DFT results

crystal & symmetry & system & method & remark & result \\
\hline
ScTi2N2 & Immm & (010) surface, 6.2 Å film & MS1 & - & electron work function 2.97 eV \\
NaSnF2Br & P21/m & (010) surface, 8.1 Å film & GGA-PBEsol & - & computed direct gap E$_g$,dir 3.324 eV \\
(10-10) Sr$_2$MgS$_3$ surface & P-3m1 & 10.5 Å thin film & TASK & - & electron affinity (EA) 1.27 eV \\
Ca2Cu3ZnGa4 & P-4m2 & neutral Ca-on-Ga antisite (site 2 of 3), 30-atom cell, from the pure elements & r²SCAN & - & ΔE$_f$ 1.28 eV \\
Na2CN2 & C2/m & (100) surface, 11.8 Å film & LDA & - & VBM depth below vacuum 4.33 eV \\
ZrPt$_6$Zn$_5$ & Cmmm & - & PET-OMAD-S (machine-learned potential) & without LO-TO splitting & maximum zone-center phonon frequency (no LO-TO splitting) 229 cm-1 \\
Co$_2$ZnGe & P4/mmm & - & optB86b-vdW & doubtful: it includes the strain energy of another functional's geometry & enthalpy of formation -0.12 eV atom⁻¹ \\
(101) MgSc$_2$Pd$_3$ surface & P4/mmm & 9.3 Å thin film & HSE & doubtful: it includes the strain energy of another functional's geometry & surface formation energy 1.62 J m-2 \\
La$_3$Bi$_2$S & P-3m1 & - & MACE-MPA-0 (machine-learned potential) & without LO-TO splitting & maximum zone-center phonon frequency (no LO-TO splitting) 190 cm-1 \\
VCuAl & P4/nmm & tantalum substituting for vanadium, 1/8 substitution & HSE & - & DOS within ~0.4 eV of E$_F$ 0.365 states/eV per atom \\
TiRuSi & P-62m & - & LDA & doubtful: the average over energy may be far from the value at the Fermi level itself, and can even change the other way & DOS within ~0.4 eV of E$_F$ 0.717 states/eV per atom \\
WMoS4 & - & neutral S-on-Mo antisite in a sheet, 24-atom cell & SCAN+rVV10 & - & VBM depth below vacuum 5.45 eV \\
ScTiIr & - & (001)-oriented film, film thickness ~8 Å, plane indexed on the ordered lattice, Y replacing the outermost Sc atoms & GGA-PBEsol & - & electron work function 2.99 eV \\
Yb$_7$Au$_3$ & P6$_3$mc & zirconium substituting for ytterbium (site 1 of 3), 1/28 substitution & GGA-PBEsol & - & DOS within ~0.4 eV of E$_F$ 6.037 states/eV per atom \\
CdZnS2 & Cm & (010) surface, 9.8 Å film & r²SCAN & - & computed energy band gap 2.34 eV \\
ScNbSi & I4/mmm & - & HSE & doubtful: it includes the strain energy of another functional's geometry & enthalpy of formation -0.70 eV atom⁻¹ \\
HfTiMnRh & P4mm & neutral hafnium antisite on the titanium site, 32-atom host supercell & r²SCAN & - & mean outward displacement of first-shell atoms from the defect site 0.035 Å; maximum host-atom displacement 0.042 Å \\
Hf3Pd2NiGaAl2 & Amm2 & - & PET-OMat-S (machine-learned potential) & - & enthalpy of formation -0.70 eV atom⁻¹ \\
pyrite-type GeN2 & Pa-3 & (110) surface, 9.9 Å film & WC & - & electron work function 5.00 eV \\
(001) Ag$_2$ZnF$_5$ surface & Cmcm & 10.6 Å thin film & r²SCAN+SOC & - & surface formation energy 0.21 J m-2 \\
(110) Ba$_2$PN$_3$ surface & Cmcm & 10.9 Å thin film & vdW-DF-cx & - & VBM depth below vacuum 2.52 eV \\
TaPtSSe$_3$ & P3m1 & neutral selenium antisite on the sulfur site, 24-atom host supercell & rVV10 & - & DOS within ~0.4 eV of E$_F$ 0.401 states/eV per atom \\
ScAgZn$_2$ & F-43m & - & HSE & - & DOS within ~0.4 eV of E$_F$ 0.337 states/eV per atom \\
Ti$_6$CuNi & P4/mmm & - & vdW-DF-cx & doubtful: it includes the strain energy of another functional's geometry & alloy formation enthalpy from the P4/mmm parent compounds Ti$_3$Cu and Ti$_3$Ni 12.22 meV atom⁻¹ \\
(11-20) NiAs-type cobalt monoantimonide surface & - & 9.6 Å thin film & TM & - & DOS within ~0.4 eV of E$_F$ 1.075 states/eV per atom \\
ErSnGe & Cmcm & - & GGA-PBEsol & - & mean atomic volume 22.7 Å3/atom \\
InGa$_3$P$_2$Sb$_2$ & P-4m2 & neutral phosphorus antisite on the indium site, 32-atom host supercell, chemical potentials taken from the elemental phases & LDA & doubtful: it includes the strain energy of another functional's geometry & ΔE$_f$ 2.28 eV \\
Hf2FeCo3Ni3 & P1 & - & GGA-PBEsol & - & DOS within ~0.4 eV of E$_F$ 1.213 states/eV per atom; degree of spin polarisation around E$_F$ -34.04 %; largest single-site spin moment (m$_{max}$) 1.878 μ_B; alloy formation enthalpy from the C2/m parent compounds Hf$_2$FeCo$_6$ and Hf$_2$FeNi$_6$ 14.52 meV atom⁻¹ \\
La$_2$Ag$_3$Cu$_2$ & C2/m & neutral interstitial nitrogen atom, 28-atom host supercell, chemical potentials taken from the elemental phases & GGA-PBEsol & - & ΔE$_f$ -1.11 eV \\
(100) In$_4$GaAs$_2$Sb$_3$ surface & Imm2 & 6.7 Å thin film & GGA-PBEsol & - & electron affinity (EA) 4.55 eV \\
LaCu2P2 & P4/nmm & - & GGA-PBEsol & - & DOS within ~0.2 eV of E$_F$ 0.203 states/eV per atom; Voigt–Reuss–Hill shear modulus 53.03 GPa; Young's modulus E in the Hill approximation 138.5 GPa; single-crystal elastic constant C11 177.3 GPa; single-crystal elastic constant C12 80.57 GPa; single-crystal elastic constant C13 93.49 GPa \\
Ta$_6$IrRh & Pm-3 & - & LDA & - & DOS within ~0.4 eV of E$_F$ 0.639 states/eV per atom \\